First-principles data

Compound, Space group, System, Theory, Result
Zr₂B, "R3̄m, #166", -, PBEsol, average DOS within approximately ±0.4 eV of the Fermi level 0.679 states/eV per atom
HfTiCSi, Pm, -, r2SCAN, average DOS within approximately ±0.4 eV of the Fermi level 0.377 states/eV per atom
GaAu₃Ca, "I4mm, #107", -, vdW-DF-cx, average DOS within approximately ±0.4 eV of the Fermi level 0.389 states/eV per atom
AlScZr, "P3m1, #156", (2+2) SL, WC, average DOS within approximately ±0.4 eV of the Fermi level 1.111 states/eV per atom
MoPt2, Immm, -, revTPSS, average DOS within approximately ±0.4 eV of the Fermi level 0.594 states/eV per atom
BiIn₂Au₂, "P3m1, #156", -, TM, average DOS within approximately ±0.4 eV of the Fermi level 0.427 states/eV per atom
ZnIr₂YLa, "Pmmn, #59", (2+2) SL, PBEsol, average DOS within approximately ±0.4 eV of the Fermi level 0.583 states/eV per atom
CdZn2BiSb, P-3m1, 2 + 2 superlattice, LDA, average DOS within approximately ±0.4 eV of the Fermi level 0.319 states/eV per atom
ordered Zr₀.₅Ti₀.₅SeS, "Pm, #6", (1+1) SL, LDA, average DOS within approximately ±0.4 eV of the Fermi level 0.247 states/eV per atom
Ti4CN, Pmma, 2 + 2 superlattice, r2SCAN, average DOS within approximately ±0.4 eV of the Fermi level 0.545 states/eV per atom
Bi₂SrHg₄, "R3̄m, #166", -, r2SCAN, average DOS within approximately ±0.4 eV of the Fermi level 0.327 states/eV per atom
Pd₅Ta, "C2/m, #12", -, HISS, average DOS within approximately ±0.4 eV of the Fermi level 0.340 states/eV per atom
Hf₄CN₂, "I4̄m2, #119", -, rev-vdW-DF2, average DOS within approximately ±0.4 eV of the Fermi level 0.483 states/eV per atom
Cu₃NiPt₂Pd₂, "P4mm, #99", (1+1) SL, PBEsol, average DOS within approximately ±0.4 eV of the Fermi level 0.991 states/eV per atom; spin polarisation near the Fermi level -20.07 %; max. atomic spin moment ms 0.785 Bohr magnetons; magnetocrystalline anisotropy per atom (positive favours an easy axis over an easy plane) -0.085 meV/atom; magneto-crystalline anisotropy energy (MAE) per volume (positive values favour an easy axis) -1.042 MJ/m³; μ_orb of the most magnetic element 0.048 Bohr magnetons
PdCoSi₂, "P2₁/m, #11", (1+1) SL, AM05, average DOS within approximately ±0.4 eV of the Fermi level 0.320 states/eV per atom
AlPdMg₂, "P6₃/mmc, #194", -, PBEsol, average DOS within approximately ±0.4 eV of the Fermi level 0.317 states/eV per atom